Computed values

compound  symmetry  case  theory  specific surface energy [J/m2]
CeMg2Si2  P4/mmm  (100) surface  r2SCAN  1.44
Ca2MgIr2  Immm  (112) surface  r2SCAN  1.03
LiSn3  I4/mmm  (103) surface  r2SCAN+rVV10  0.48
ScAuAl  P-62c  (30-34) surface  r2SCAN  1.50